Calculated properties

Experimentally, CoB (orthorhombic, Pnma) has a density of 7.25 g/cm³. PBE gives CoB (Cmcm) (no spin) a crystal density of 7.42 g cm⁻³, a crystal binding energy relative to isolated atoms of 6.01 eV/atom and a total density of states (TDOS) at E_F of 0.35 per eV per atom.
r2SCAN predicts that BaCs2O6Pu (Fm-3m) has a crystal density of 6.26 g cm⁻³, an energy relative to competing phases of 53 meV/atom and a crystal binding energy relative to isolated atoms of 4.68 eV/atom.
r2SCAN+rVV10 predicts that ordered CsSnI0.5Br2.5 (P4/mbm) has a crystal density of 4.38 g cm⁻³, an energy relative to competing phases of 5 meV/atom and a crystal binding energy relative to isolated atoms of 3.04 eV/atom.
Experiment gives LiBH4 (Pnma) a density of 0.666 g/cm³. r2SCAN gives LiBH4 (Pmn21) a crystal density of 0.71 g cm⁻³, an energy relative to competing phases of 17 meV/atom and a crystal binding energy relative to isolated atoms of 3.21 eV/atom.
r2SCAN+U gives CrF6Ni2 (P42/mnm) a crystal density of 4.50 g cm⁻³ and an energy relative to competing phases of 97 meV/atom.
r2SCAN gives Ge2Y (I41/amd) (no spin) a crystal density of 5.99 g cm⁻³, a crystal binding energy relative to isolated atoms of 4.53 eV/atom and a total density of states (TDOS) at E_F of 0.325 per eV per atom.
r2SCAN predicts that U2Sb (Pnma) has a crystal density of 13.11 g cm⁻³, an energy relative to competing phases of 126 meV/atom, a crystal binding energy relative to isolated atoms of 4.85 eV/atom and a total density of states (TDOS) at E_F of 1.24 per eV per atom.
r2SCAN+U gives FeNaO6Tc2 (R3) a crystal density of 5.64 g cm⁻³ and an energy relative to competing phases of 34 meV/atom.